Calculated properties

Cu6Sn5(110) on hexagonal BN(0001) by r2SCAN+rVV10 (remark: this method failed a lab check: work of separation) → work of separation (WoS) 0.393 J/m^2
ScAl3C3(0001) on ZnO(11-20), lattice match 3 by r2SCAN+rVV10 → work of separation (WoS) 2.76 J/m^2, shortest nearest-neighbour distance across the interface 2.05 Å, interface dipole Δ -2.30 eV
2D heterostructure GeS/GaS by r2SCAN+rVV10 with HSE06 band edges → conduction-band edge of GeS above that of GaS 0.424 eV
Cu(111)/Ga2O3(0001) (corundum structure) interface by r2SCAN+rVV10 (remark: this method failed a lab check: a work of adhesion's change between two substrates) → interfacial cleavage energy 1.21 J/m^2, W_adh (upper limit 2 × metal surface energy) 1.21 J/m^2, contact angle θ 110 deg
Zr9S2(110) on WC(10-10) by r2SCAN+rVV10 → work of separation (WoS) 4.56 J/m^2, shortest nearest-neighbour distance across the interface 2.23 Å, contact potential difference -1.95 eV
V3B2(100) deposited on SrTiO3(110) by r2SCAN+rVV10 with HSE06 band edges (remark: this method failed a lab check: a barrier's change between two metals on one substrate) → electron barrier height 0.0440 eV, hole barrier height 3.29 eV
Ta(110) on Zr3GeO8(101), lattice match 2 by r2SCAN+rVV10 (remark: this method failed a lab check: work of separation) → work of separation (WoS) 2.51 J/m^2
Fm-3m TiN(100) on Pmn21 AgCd2GaS4(100) by r2SCAN+rVV10 (remark: this method failed a lab check: work of separation) → work of separation (WoS) 0.879 J/m^2